Calculated properties

Calculations on a (110) slab of ZrPtZnIn (about 9 Å thick, with aluminum in place of the outermost indium) with DFT-PBEsol yield an IP of 4.42 eV.

With TASK, we obtain for the (110) surface of Fr5HF4 [I4/m] (13.7 Å film) an IP of 2.90 eV.

With r2SCAN+D3(BJ), we obtain for a free-standing 2D crystal of ordered Hf0.5Zr0.5SSe [C2/m] (5 monolayers) an IP of 6.20 eV.

Calculations on P substituting for C in a sheet of CoC4N2H4Cl2 (1 in 8) with HISS (remark: doubtful: the run may have ended in a false, metastable or unconverged electronic or spin state) yield an IP of 6.30 eV.

With N12, we obtain for InGaNAs (110) [Pmc2_1] (slab thickness = 6.6 Å) an IP of 4.87 eV.

With DFT-r2SCAN, we obtain for the (100) surface of Na2CdGeO4 [I-4] (7.7 Å film) an IP of 6.36 eV.

Calculations on CaMgBi (100) [I4/mmm] (slab thickness = 4.5 Å) with HSEsol (remark: doubtful: this k-mesh is coarse for a metal) yield an IP of 3.70 eV.

With HISS, we obtain for Rb2LiVS4 (010) [Fddd] (slab thickness = 9.8 Å) an IP of 5.96 eV.